second transition state in the aqueous cleavage of the Si-H bond of SiH2(NH2)-H (a cluster model of hydrogen-rich nitride or polysilazane) by water, 3 further explicit waters, in pure water, associative path; at this point: Si-H breaks and 2 H transfers by ωB97M-V/SMD//B3LYP-D4 => Wiberg bond index (WBI) for the Si-H bond to the departing group 0.25, IAO charge on the central Si atom 1.23 e, charge of the departing H atom in the intrinsic atomic orbital basis -0.22 e
first transition state in the aqueous oxidation of the Si-H bond of Si(SiH3)F2-H (a cluster model of silicon) by H2O2 with HCl, 3 further explicit waters, etchant at 1 mol/L, its parts already together, multistep oxidation; at this point: Si-O forms and H transfer by ωB97M-V/SMD//B3LYP-D4 => Wiberg bond index (WBI) for the Si-H bond to the departing group 0.85, IAO charge on the central Si atom 1.30 e, charge of the departing H atom in the intrinsic atomic orbital basis -0.20 e, Wiberg bond index of the forming Si–O bond 0.37